First-principles data

## Sc5ZrIn4 (P4/mmm), (110) surface plane, 9.3-Å-thick slab
DFT (LDA) results
work function: 3.4 eV